DFT results

formula	symmetry	system	functional	work function [eV]
EuRuB4	Pbam	(211) surface	r2SCAN	3.64